Calculated properties

When KLiNb₂S₆ in R3 is calculated with AK13 (remark: doubtful), the CBM effective mass is 2.74 m_e.

We ran HSE06+D3(BJ) on C₂H₆Mg in P2₁/c and found that its CBM effective mass is 0.47 m_e.

We ran PBEsol on Br₄MnRb₂ in Fmmm (+1% [001] uniaxial strain) (remark: doubtful) and found that its CBM effective mass is 4.69 m_e.

When BaH₅RhSr in Imm2 (-2.4% [100] uniaxial strain) is calculated with MS2, the CBM effective mass is 0.70 m_e.

When PZO (PbZrO₃) in Amm2 (-1.5% [001] uniaxial strain) is calculated with r2SCAN, the CBM effective mass is 0.35 m_e.

We ran PBEsol on B₂InO₆Tl in R3̄ ((112̄0) plane strained biaxially by -3%, remaining dimensions unchanged) and found that its CBM effective mass is 0.47 m_e.

When MgO₂Zn in Cm (-1.6% (001) biaxial strain) is calculated with r2SCAN, the CBM effective mass is 0.30 m_e.

We ran HSE06+D3(BJ) on C₄H₆Cl₁₀Si₄ in P1̄ (at p = 2 GPa) and found that its CBM effective mass is 1.65 m_e.

We ran optB88-vdW on AlInO₃ in R3c and found that its CBM effective mass is 0.30 m_e.

We ran vdW-DF on C₁₁H₂₀N₂Se₃ in P1 (remark: doubtful) and found that its CBM effective mass is 3.79 m_e.

When Sc3Ga2Al3P8 in Cmm2 (+1.6% biaxial strain in the (001) plane, other dimensions held) is calculated with r2SCAN, the CBM effective mass is 0.36 m_e.

When β-germanium(IV) nitride (+3% (112̄0) biaxial strain) is calculated with HSE06, the CBM effective mass is 0.25 m_e.